DFT results

Within transition-state theory on rev-vdW-DF2//r²SCAN+rVV10, the reaction O-AlMe2* + H2 → O-AlHMe* + CH4 (co-reactant's ligand exchange; following O-H* + AlMe3 → O-AlMe2* + CH4; the grafted Al is bonded to one O and one OH of the surface) on α-cristobalite SiO$_2$(101) surface with 4.9 single silanol groups/nm² (1.63 nm² supercell) (remark: r2SCAN+rVV10 missed its lab check on barriers) is found to have a common logarithm of the reaction rate in s⁻¹ per open site under 1 Torr of reactant gas at 100 °C of -17.7, a common logarithm of the reaction rate in s⁻¹ per open site under 1 Torr of reactant gas at 200 °C of -12.9, a common logarithm of the reaction rate in s⁻¹ per open site under 1 Torr of reactant gas at 300 °C of -9.8 and a common logarithm of the reaction rate in s⁻¹ per open site under 1 Torr of reactant gas at 400 °C of -7.6.
The reaction H2(g) + Cl* → H* + HCl(g) (exchange with a surface group; the molecule's H atom bonds to the surface group's Cl atom, and the rest of the molecule stays on the surface) at a surface Al atom on AlSb (110) surface, otherwise clean (neighbouring Sb capped by H, 1.61 nm² simulation cell) was studied in transition-state theory on rev-vdW-DF2//r²SCAN+rVV10 (remark: not checked against measurements), where its common logarithm of the barrier-crossing frequency per free site, in s⁻¹, from the gas at 1 Torr and 400 °C equals -8.4, its common logarithm of the barrier-crossing frequency per free site, in s⁻¹, from the gas at 1 Torr and 550 °C equals -6.1 and its common logarithm of the barrier-crossing frequency per free site, in s⁻¹, from the gas at 1 Torr and 700 °C equals -4.5.
Within transition-state theory on RPBE//r²SCAN+rVV10, the reaction H(g) + F* → HF(g) (abstraction by a radical) at a surface C atom on otherwise H-passivated C(111) diamond surface (neighbouring C capped by H, 0.88 nm² simulation cell) (remark: r2SCAN+rVV10 missed its lab check on barriers) is found to have a common logarithm of the barrier-crossing frequency per free site, in s⁻¹, from the gas at 1 Torr and 700 °C of 2.5, a common logarithm of the barrier-crossing frequency per free site, in s⁻¹, from the gas at 1 Torr and 900 °C of 3.1 and a common logarithm of the barrier-crossing frequency per free site, in s⁻¹, from the gas at 1 Torr and 1100 °C of 3.5.
The reaction Sb(CH3)3(g) → Sb(CH3)2* + CH3* (dissociative adsorption) at the two atoms of one dimer (bare As and bare As) on clean GaAs(001) with the c(4×4)β reconstruction (the block's central dimer, A$_{cell}$ = 1.28 nm²) was studied in transition-state theory on RPBE//r²SCAN+rVV10 (remark: r2SCAN+rVV10 missed its lab check on barriers; one fragment hasn't reached its own site), where its common logarithm of the barrier-crossing frequency per free site, in s⁻¹, from the gas at 1 Torr and 400 °C equals -17.2, its common logarithm of the barrier-crossing frequency per free site, in s⁻¹, from the gas at 1 Torr and 550 °C equals -13.5 and its common logarithm of the barrier-crossing frequency per free site, in s⁻¹, from the gas at 1 Torr and 700 °C equals -11.0.
Within transition-state theory on RPBE//r²SCAN+rVV10, the etch step (*Si)3Si(OCH3) + HF(g) → (*Si)2SiF(OCH3) + *SiH (HF breaking the Si-Si back bond) on H-terminated Si(111) (one H per surface Si atom) (1.15 nm² surface cell) (remark: r2SCAN+rVV10 missed its lab check on barriers) is found to have a log10 of the elementary-step rate per free surface site in s⁻¹ from the gas at p = 1 Torr and T = 25 °C of -26.5, a log10 of the elementary-step rate per free surface site in s⁻¹ from the gas at p = 1 Torr and T = 250 °C of -13.9, a log10 of the elementary-step rate per free surface site in s⁻¹ from the gas at p = 1 Torr and T = 600 °C of -7.1 and a log10(k/s⁻¹) for barrier crossing from the adsorbed state at 25 °C of -19.1.
Within transition-state theory on rev-vdW-DF2//r²SCAN+rVV10, the etch step *GaBr + HBr(g) → *GaBr-Br + H (on 1 Sb), where Br is shared with Ga (HBr splitting its H-Br bond; once the site has reacted with 1 HBr) on pristine GaSb(110) (1.58 nm² surface cell) (remark: not checked against measurements; a barrierless path may exist; a higher saddle may lie on the way; the molecule first splits at other atoms; the saddle covers only a later part of the step) is found to have a log10 of the elementary-step rate per free surface site in s⁻¹ from the gas at p = 1 Torr and T = 600 °C of 4.0, a log10 rate constant for passage from the start of the path through the transition state (s⁻¹, T = 25 °C) of -0.1, a log10 rate constant for passage from the start of the path through the transition state (s⁻¹, T = 250 °C) of 5.4 and a log10 rate constant for passage from the start of the path through the transition state (s⁻¹, T = 600 °C) of 8.3.
The reaction CoCp(CO)2 → Co(C5H5)(CO)* + CO* (dissociative adsorption) on bare Cu(111) surface (0.88 nm² surface cell) was studied in transition-state theory on RPBE//r²SCAN+rVV10 (remark: r2SCAN+rVV10 missed its lab check on barriers; a structure isn't fully relaxed), where its common logarithm of the barrier-crossing frequency per free site, in s⁻¹, from the gas at 1 Torr and 400 °C equals -7.6.
Within transition-state theory on rev-vdW-DF2//r²SCAN+rVV10, the etch step COF2(g) → COF (on 1 Al and 1 O) + F (on 1 Al), with the surface's Al-Al, Al-O and Al-O parted (COF2 breaking its C-F bond) on clean (0001) face of α-phase Al$_2$O$_3$ (1.37 nm² surface cell) (remark: not checked against measurements; a higher saddle may lie on the way; a lower path may exist) is found to have a log10 of the elementary-step rate per free surface site in s⁻¹ from the gas at p = 1 Torr and T = 250 °C of 4.6, a log10 of the elementary-step rate per free surface site in s⁻¹ from the gas at p = 1 Torr and T = 600 °C of 3.3, a log10(k/s⁻¹) for barrier crossing from the adsorbed state at 25 °C of 6.7, a log10(k/s⁻¹) for barrier crossing from the adsorbed state at 250 °C of 9.1 and a log10(k/s⁻¹) for barrier crossing from the adsorbed state at 600 °C of 10.4.
The reaction Al-N-H* + Si2Cl6 → Al-N-Si(SiCl3)Cl2* + HCl (next cycle's ligand exchange; following N-H* + AlMe3 → N-AlMe2* + CH4 and then N-AlMe2* + NH3 → N-AlMe(NH2)* + CH4 and then N-AlMe(NH2)* + NH3 → N-Al(NH2)2* + CH4; the grafted Al is bonded to one N and two NH2 of the surface; SiCl3 = trichlorosilyl) on β-Si3N4(0001) with 6.0 NH2 and 6.0 NH per nm² (1.50 nm² cell) was studied in transition-state theory on HSE06-D3(BJ)//r²SCAN+rVV10 (remark: r2SCAN+rVV10 missed its lab check on barriers; a higher saddle may lie on the way), where its common logarithm of the reaction rate in s⁻¹ per open site under 1 Torr of reactant gas at 400 °C equals 2.2, its log10(k/s⁻¹) from the adsorbed state at 100 °C equals -5.9, its log10(k/s⁻¹) from the adsorbed state at 200 °C equals -1.7, its log10(k/s⁻¹) from the adsorbed state at 300 °C equals 1.0 and its log10(k/s⁻¹) from the adsorbed state at 400 °C equals 2.9.
The etch step (*Ge)2(*GeH)Ge(CH3) + HCl(g) → (*Ge)2GeCl(CH3) + *GeH2 (HCl breaking the Ge-Ge dimer bond) on H/Ge(100)-(2×1) with H-Ge-Ge-H dimers (1.28 nm² surface cell) was studied in transition-state theory on HSE06-D3(BJ)//r²SCAN+rVV10 with a ωB97M-V cluster correction (remark: r2SCAN+rVV10 missed its lab check on barriers), where its log10 of the elementary-step rate per free surface site in s⁻¹ from the gas at p = 1 Torr and T = 25 °C equals -18.8, its log10 of the elementary-step rate per free surface site in s⁻¹ from the gas at p = 1 Torr and T = 250 °C equals -9.4, its log10 of the elementary-step rate per free surface site in s⁻¹ from the gas at p = 1 Torr and T = 600 °C equals -4.2 and its log10(k/s⁻¹) for barrier crossing from the adsorbed state at 25 °C equals -12.1.
The reaction CH3(g) + H* → CH4(g) (abstraction by a radical) at a surface Ge atom next to Si on hydrogen-terminated Si(001)-2×1 surface (2.36 nm² supercell) was studied in transition-state theory on rev-vdW-DF2//r²SCAN+rVV10 (remark: r2SCAN+rVV10 missed its lab check on barriers), where its common logarithm of the reaction rate in s⁻¹ per open site under 1 Torr of reactant gas at 400 °C equals 5.0 and its common logarithm of the reaction rate in s⁻¹ per open site under 1 Torr of reactant gas at 600 °C equals 5.0.
The reaction GeH4(g) + H* → GeH3* + H2(g) (exchange with a surface group; the molecule's Ge atom gives one of its own H atoms to the leaving group, and takes the surface's) at a surface Si atom on Si(001)-2x1:H containing one P atom in the subsurface position right below the reaction site (2.36 nm² surface cell) was studied in transition-state theory on r²SCAN+rVV10 (remark: not checked against measurements), where its common logarithm of the barrier-crossing frequency per free site, in s⁻¹, from the gas at 1 Torr and 400 °C equals -9.2, its common logarithm of the barrier-crossing frequency per free site, in s⁻¹, from the gas at 1 Torr and 600 °C equals -5.9, its common logarithm of the barrier-crossing frequency per free site, in s⁻¹, from the gas at 1 Torr and 800 °C equals -3.7 and its common logarithm of the barrier-crossing frequency per free site, in s⁻¹, from the gas at 1 Torr and 1000 °C equals -2.2.
The reaction OH* + EtOH → OEt* + H2O (surface group's replacement) on hydroxylated β-Ga2O3(010), with 5.8 terminal OH and 5.8 bridging OH per nm² (1.37 nm² cell) was studied in transition-state theory on RPBE//r²SCAN+rVV10 (remark: not checked against measurements; the barrier may be largely the molecule's release from another site), where its common logarithm of the barrier-crossing frequency per free site, in s⁻¹, from the gas at 1 Torr and 100 °C equals -6.8, its common logarithm of the barrier-crossing frequency per free site, in s⁻¹, from the gas at 1 Torr and 200 °C equals -5.2, its common logarithm of the barrier-crossing frequency per free site, in s⁻¹, from the gas at 1 Torr and 300 °C equals -4.2 and its common logarithm of the barrier-crossing frequency per free site, in s⁻¹, from the gas at 1 Torr and 400 °C equals -3.4.
Within transition-state theory on RPBE//r²SCAN+rVV10, the ligand transfer Cl* + Hacac → acac* + HCl, which hands acac to the added Co atom (originally bonded to 4 Cl) on CoCl2(10-14) with one added CoCl2 unit (1.49 nm² cell) (remark: r2SCAN+rVV10 missed its lab check on barriers; a higher saddle may lie on the way) is found to have a log10 of the gas-surface reaction rate per open site in s⁻¹ at 1 Torr and 250 °C, gas phase as the initial state of -4.4, a log10 of the gas-surface reaction rate per open site in s⁻¹ at 1 Torr and 350 °C, gas phase as the initial state of -3.8, a log10(k/s⁻¹) from the adsorbed state at 150 °C of 4.5, a log10(k/s⁻¹) from the adsorbed state at 250 °C of 6.0 and a log10(k/s⁻¹) from the adsorbed state at 350 °C of 7.0.
Within transition-state theory on HSE06-D3(BJ)//r²SCAN+rVV10, the reaction SiF4(g) → SiF3* + F* (dissociative adsorption) at the two atoms of one dimer (bare Si and bare Si) on 3C-SiC(001) (2×1), H-covered apart from the site (1.52 nm² surface cell) (remark: r2SCAN+rVV10 missed its lab check on barriers) is found to have a common logarithm of the barrier-crossing frequency per free site, in s⁻¹, from the gas at 1 Torr and 1100 °C of 3.0, a common logarithm of the barrier-crossing frequency per free site, in s⁻¹, from the gas at 1 Torr and 1350 °C of 3.0 and a common logarithm of the barrier-crossing frequency per free site, in s⁻¹, from the gas at 1 Torr and 1600 °C of 3.0.
The reaction O-H* + SiH4 → O-SiH3* + H2 (first ligand exchange) on monoclinic HfO$_2$($\bar{1}$11) hydroxylated to 2.3 terminal OH/nm² and 2.3 bridging OH/nm² (1.31 nm² supercell) was studied in transition-state theory on RPBE//r²SCAN+rVV10 (remark: r2SCAN+rVV10 missed its lab check on barriers; the saddle may be that of another motion; this method's largest rise lies between other states), where its common logarithm of the reaction rate in s⁻¹ per open site under 1 Torr of reactant gas at 100 °C equals -14.5, its common logarithm of the reaction rate in s⁻¹ per open site under 1 Torr of reactant gas at 200 °C equals -11.2, its common logarithm of the reaction rate in s⁻¹ per open site under 1 Torr of reactant gas at 300 °C equals -9.0 and its common logarithm of the reaction rate in s⁻¹ per open site under 1 Torr of reactant gas at 400 °C equals -7.5.
Within transition-state theory on RPBE//r²SCAN+rVV10, the reaction PH3(g) → PH2* + H* (dissociative adsorption; PH2 goes to the Ga atom and H to the N atom) at two bonded surface atoms (bare Ga and bare N) on GaAs(110) clean surface (1.35 nm² surface cell) (remark: r2SCAN+rVV10 missed its lab check on barriers) is found to have a common logarithm of the barrier-crossing frequency per free site, in s⁻¹, from the gas at 1 Torr and 400 °C of -2.8, a common logarithm of the barrier-crossing frequency per free site, in s⁻¹, from the gas at 1 Torr and 550 °C of -1.7 and a common logarithm of the barrier-crossing frequency per free site, in s⁻¹, from the gas at 1 Torr and 700 °C of -1.0.
The reaction Zn(CH3)2(g) → ZnCH3* + CH3* (dissociative adsorption; ZnCH3 goes to the P atom and CH3 to the In atom) at two bonded surface atoms (bare In and bare P) on clean InP (111)A substrate with the (2×2) surface structure (1.80 nm² surface cell) was studied in transition-state theory on RPBE//r²SCAN+rVV10 (remark: r2SCAN+rVV10 missed its lab check on barriers), where its common logarithm of the barrier-crossing frequency per free site, in s⁻¹, from the gas at 1 Torr and 400 °C equals -2.4, its common logarithm of the barrier-crossing frequency per free site, in s⁻¹, from the gas at 1 Torr and 550 °C equals -1.6 and its common logarithm of the barrier-crossing frequency per free site, in s⁻¹, from the gas at 1 Torr and 700 °C equals -1.1.
The reaction In(CH3)3(g) → In(CH3)2* + CH3* (dissociative adsorption) at the two atoms of one dimer (bare As and bare As) on clean InAs(001) β2(2×4) (top-dimer site, 2.96 nm² simulation cell) was studied in transition-state theory on rev-vdW-DF2//r²SCAN+rVV10 (remark: r2SCAN+rVV10 missed its lab check on barriers; a barrierless path may exist), where its common logarithm of the barrier-crossing frequency per free site, in s⁻¹, from the gas at 1 Torr and 400 °C equals -3.0, its common logarithm of the barrier-crossing frequency per free site, in s⁻¹, from the gas at 1 Torr and 550 °C equals -2.3, its common logarithm of the barrier-crossing frequency per free site, in s⁻¹, from the gas at 1 Torr and 700 °C equals -1.8, its log10(k/s⁻¹) from the adsorbed state at 400 °C equals 4.8, its log10(k/s⁻¹) from the adsorbed state at 550 °C equals 6.2 and its log10(k/s⁻¹) from the adsorbed state at 700 °C equals 7.2.
Within transition-state theory on HSE06-D3(BJ)//r²SCAN+rVV10, the ligand transfer F* + SiCl3(CH3) → Cl* + SiFCl2(CH3), which hands Cl to a top In atom (originally bonded to 3 O and 3 F) on fluorinated bixbyite In2O3(111), with 3.4 F per nm² (1.78 nm² cell) (remark: r2SCAN+rVV10 missed its lab check on barriers) is found to have a log10 of the gas-surface reaction rate per open site in s⁻¹ at 1 Torr and 150 °C, gas phase as the initial state of -3.0, a log10 of the gas-surface reaction rate per open site in s⁻¹ at 1 Torr and 250 °C, gas phase as the initial state of -2.4 and a log10 of the gas-surface reaction rate per open site in s⁻¹ at 1 Torr and 350 °C, gas phase as the initial state of -1.9.
The reaction Ga(CH3)3(g) → Ga(CH3)2* + CH3* (dissociative adsorption) at the two atoms of one dimer (bare As and bare As) on clean AlAs(001)-c(4×4)β (the dimer is the middle one of its block, 1.28 nm² cell) was studied in transition-state theory on rev-vdW-DF2//r²SCAN+rVV10 (remark: r2SCAN+rVV10 missed its lab check on barriers; a lower path may exist), where its common logarithm of the barrier-crossing frequency per free site, in s⁻¹, from the gas at 1 Torr and 400 °C equals -6.9, its common logarithm of the barrier-crossing frequency per free site, in s⁻¹, from the gas at 1 Torr and 550 °C equals -5.6, its common logarithm of the barrier-crossing frequency per free site, in s⁻¹, from the gas at 1 Torr and 700 °C equals -4.6, its log10(k/s⁻¹) from the adsorbed state at 400 °C equals 2.0, its log10(k/s⁻¹) from the adsorbed state at 550 °C equals 3.9 and its log10(k/s⁻¹) from the adsorbed state at 700 °C equals 5.2.
Within transition-state theory on r²SCAN+rVV10, the reaction S-H* + Si2Cl6 → S-Si(SiCl3)Cl2* + HCl (first ligand exchange; SiCl3 = trichlorosilyl) on zinc-blende ZnS(110), with one H2S for each top Zn, a third of them split into SH and H (1.22 nm² cell) (remark: this method missed its lab check on barriers; the reference surface relaxed to a lower form) is found to have a common logarithm of the barrier-crossing frequency per free site, in s⁻¹, from the gas at 1 Torr and 100 °C of -4.5, a common logarithm of the barrier-crossing frequency per free site, in s⁻¹, from the gas at 1 Torr and 200 °C of -3.7, a common logarithm of the barrier-crossing frequency per free site, in s⁻¹, from the gas at 1 Torr and 300 °C of -3.1, a common logarithm of the barrier-crossing frequency per free site, in s⁻¹, from the gas at 1 Torr and 400 °C of -2.7, a log10(k/s⁻¹) from the adsorbed state at 100 °C of 2.2 and a log10(k/s⁻¹) from the adsorbed state at 200 °C of 4.2.
The reaction CoCp(CO)2 → Co(C5H5)(CO)* + CO* (dissociative adsorption) on bare Ag(111) surface (1.15 nm² surface cell) was studied in transition-state theory on r²SCAN+rVV10 (remark: this method missed its lab check on barriers), where its common logarithm of the barrier-crossing frequency per free site, in s⁻¹, from the gas at 1 Torr and 100 °C equals 2.0, its common logarithm of the barrier-crossing frequency per free site, in s⁻¹, from the gas at 1 Torr and 200 °C equals 1.8, its common logarithm of the barrier-crossing frequency per free site, in s⁻¹, from the gas at 1 Torr and 300 °C equals 1.8, its common logarithm of the barrier-crossing frequency per free site, in s⁻¹, from the gas at 1 Torr and 400 °C equals 1.7, its log10(k/s⁻¹) from the adsorbed state at 100 °C equals 4.1 and its log10(k/s⁻¹) from the adsorbed state at 200 °C equals 6.0.
The reaction SiH2Cl2(g) + H* → SiH2Cl* + HCl(g) (exchange with a surface group; the molecule's Cl atom bonds to the surface group's H atom, and the rest of the molecule stays on the surface) at a surface N atom on H-covered AlN(000-1) (H on three top atoms in four, 1.00 nm² cell) was studied in transition-state theory on rev-vdW-DF2//r²SCAN+rVV10 (remark: not checked against measurements; a higher saddle may lie on the way), where its common logarithm of the reaction rate in s⁻¹ per open site under 1 Torr of reactant gas at 1100 °C equals -4.0, its common logarithm of the reaction rate in s⁻¹ per open site under 1 Torr of reactant gas at 1350 °C equals -3.0, its common logarithm of the reaction rate in s⁻¹ per open site under 1 Torr of reactant gas at 1600 °C equals -2.2, its log10(k/s⁻¹) from the adsorbed state at 1100 °C equals 2.8, its log10(k/s⁻¹) from the adsorbed state at 1350 °C equals 4.5 and its log10(k/s⁻¹) from the adsorbed state at 1600 °C equals 5.8.
The ligand transfer Cl* + Zn(C2H5)2 → C2H5* + ZnCl(C2H5), which hands C2H5 to a top La atom (originally bonded to 8 Cl) on LaCl3(10-10) (1.96 nm² cell) was studied in transition-state theory on RPBE//r²SCAN+rVV10 (remark: r2SCAN+rVV10 missed its lab check on barriers; a lower path may exist), where its log10 of the gas-surface reaction rate per open site in s⁻¹ at 1 Torr and 150 °C, gas phase as the initial state equals -16.3, its log10 of the gas-surface reaction rate per open site in s⁻¹ at 1 Torr and 250 °C, gas phase as the initial state equals -13.1 and its log10 of the gas-surface reaction rate per open site in s⁻¹ at 1 Torr and 350 °C, gas phase as the initial state equals -10.8.
Within transition-state theory on r²SCAN+rVV10, the ligand transfer F* + Al(CH3)3 → CH3* + AlF(CH3)2, which hands CH3 to a top La atom (originally bonded to 9 F; already with 1 CH3 in place of as many F) on (0001) facet of LaF$_3$ (1.33 nm² surface cell) (remark: this method missed its lab check on barriers; a higher saddle may lie on the way; a lower path may exist; the products lie above the transition state) is found to have a log10 of the gas-surface reaction rate per open site in s⁻¹ at 1 Torr and 250 °C, gas phase as the initial state of -3.1, a log10 of the gas-surface reaction rate per open site in s⁻¹ at 1 Torr and 350 °C, gas phase as the initial state of -2.8, a log10(k/s⁻¹) from the adsorbed state at 150 °C of -6.8, a log10(k/s⁻¹) from the adsorbed state at 250 °C of -3.0 and a log10(k/s⁻¹) from the adsorbed state at 350 °C of -0.5.
The reaction AsH3(g) → AsH2* + H* (dissociative adsorption; AsH2 goes to the In atom and H to the As atom) at two bonded surface atoms (bare In and bare As) on GaAs(110) clean surface (1.35 nm² surface cell) was studied in transition-state theory on ωB97M-V//r²SCAN+rVV10 (remark: r2SCAN+rVV10 missed its lab check on barriers), where its common logarithm of the barrier-crossing frequency per free site, in s⁻¹, from the gas at 1 Torr and 400 °C equals -4.5, its common logarithm of the barrier-crossing frequency per free site, in s⁻¹, from the gas at 1 Torr and 550 °C equals -3.1, its common logarithm of the barrier-crossing frequency per free site, in s⁻¹, from the gas at 1 Torr and 700 °C equals -2.2, its log10(k/s⁻¹) from the adsorbed state at 400 °C equals 1.0, its log10(k/s⁻¹) from the adsorbed state at 550 °C equals 3.1 and its log10(k/s⁻¹) from the adsorbed state at 700 °C equals 4.5.
The reaction GeH4(g) + H* → GeH3* + H2(g) (exchange with a surface group; the molecule's H atom bonds to the surface group's H atom, and the rest of the molecule stays on the surface) at a surface Ga atom on H/GaN(0001) (θ_H = 0.75 ML, cell area 1.05 nm²) was studied in transition-state theory on RPBE//r²SCAN+rVV10 (remark: not checked against measurements), where its common logarithm of the barrier-crossing frequency per free site, in s⁻¹, from the gas at 1 Torr and 700 °C equals -2.3, its common logarithm of the barrier-crossing frequency per free site, in s⁻¹, from the gas at 1 Torr and 900 °C equals -1.3 and its common logarithm of the barrier-crossing frequency per free site, in s⁻¹, from the gas at 1 Torr and 1100 °C equals -0.6.